With HSE, we obtain for δ-Pd2Al3 (P-3m1) (+2% biaxial strain in the (11-20) plane, other dimensions held) a density of states within about 0.2 eV of the Fermi energy of 0.216 states/eV per atom, a strain energy per atom of 12.47 meV per atom and a mean in-plane stress σ∥ (positive = tensile) of 5.941 GPa.
Calculations on SrHfF6 (#166) with RPA@r2SCAN yield an enthalpy of formation of -3.99 eV per atom.